Calculated properties

At the LDA level, neutral nitrogen at an interstitial site in Cu2Zn (space group I4/mmm, tetragonal) (27 atoms per supercell) shows a density of states within about 0.4 eV of the Fermi level of 0.267 states/eV per atom.
At the HSE06@PBE level, a 2D sheet of MoS2 shows an electron affinity of 3.87 eV.
At the PBE level, an ordered Ge0.5Si0.5O2(100) slab (space group P-42_1m, tetragonal) (thickness t = 8.7 Å) shows a mean distance to the nearest neighbour of 1.776 Å, a distance between the film's outermost nuclei of 8.429 Å and a shortest distance between two atoms of 1.713 Å.
At the PBEsol level, Ni substituting for Ir in A15 V3Ir (space group Pm-3n) (25% Ni) shows a density of states within about 0.4 eV of the Fermi level of 0.925 states/eV per atom.